Within transition-state theory on RPBE with r2SCAN+rVV10's prefactor, a lone copper adatom at a B step on Cu(111) whose edge has zinc in every second site (remark: the same calculation in r2SCAN+rVV10 missed its lab check on barriers; the added element's arrangement is assumed) is found to have a single-path hop rate of a step-attached adatom along the step foot at 25 °C of 9.8e+06 s⁻¹, a single-path hop rate of a step-attached adatom along the step foot at 100 °C of 1.2e+08 s⁻¹, a single-path hop rate of a step-attached adatom along the step foot at 250 °C of 2e+09 s⁻¹ and a single-path hop rate of a step-attached adatom along the step foot at 400 °C of 9.9e+09 s⁻¹.